## V_O near the Al2SiO5/GaN(0001) interface, GaN(000-1) N-face/amorphous Al2SiO5, interface 2, 1.1 Å into the Al2SiO5, site with 2 Al + 1 Si nearest neighbours
HISS results
remark: one site in one model; a metastable level in HSE06; the same calculation in HSE06 missed its lab check
transition level above valence band of GaN (+1/0): 2.19 eV

## (V_O + H) near the interface of polar-oriented GaN with overlying SiO2, 1.4 Å inside the a-SiO2 layer, measured from interface 2 with the N-face (000-1) of GaN
HISS results
remark: one site in one model; the passivant doesn't stay bonded at the defect; a nearby site is lower; a lower state of another sort isn't counted; includes a wider rearrangement of the stack; the same calculation in HSE06 missed its lab check
transition level above valence band of GaN (+3/+1): 2.01 eV

## H interstitial near where Si3N4 meets the (1-100) face of GaN, host a-Si3N4, depth from interface 2: 0.8 Å, bonded neighbors: 1 N at q = +1, 1 Ga and 1 Si at q = -1
HISS results
remark: one site in one model; a metastable level in HSE06; the same calculation in HSE06 missed its lab check
transition level above valence band of GaN (0/-1): 2.27 eV

## V_O near the HfO2/GaN(0001) interface, HfO2/GaN interface #1 (Ga-polar, (0001)), 3.7 Å on the amorphous HfO2 side, bonded to 3 Hf
HISS results
remark: one site in one model; one charge is only metastable; includes a wider rearrangement of the stack; not converged with the cell's size; a lower structure may be missing; the same calculation in HSE06 missed its lab check
transition level above valence band of GaN (+2/+1): 4.10 eV

## C on N's site near the interface of Al2O3 on GaN(0001), 1.5 Å into the GaN from interface 1, the Ga face, (0001), of GaN against Al2O3
HISS results
remark: one site in one model; one charge is only metastable; includes a wider rearrangement of the stack; its depth differs with its charge; the same calculation in HSE06 missed its lab check
transition level above valence band of GaN (+5/+4): -0.18 eV

## gallium vacancy near the heterointerface of pseudomorphic Al0.25Ga0.75N grown on GaN(0001), 6.1 Å deep in Al0.25Ga0.75N, from interface 2 (N-polar (000-1) GaN against Al0.25Ga0.75N), 4-fold N coordinated
r2SCAN meta-GGA results
remark: one site in one model; one charge is only metastable; the defect moves or rebonds away from this site; includes a wider rearrangement of the stack; a broken-symmetry spin state; the same calculation in HSE06 missed its lab check
transition level above valence band of GaN (+2/+1): -0.41 eV

## N-vacancy defect near the interface of pseudomorphically strained Al0.5Ga0.5N on GaN(0001), Al0.5Ga0.5N side of interface 1, which is the Ga-polar (0001) face of GaN, 3.5 Å in, 2 Al + 2 Ga nearest neighbours
TASK results
remark: one site in one model; a metastable level in HSE06; the same calculation in HSE06 missed its lab check
transition level above valence band of GaN (+3/+2): 0.31 eV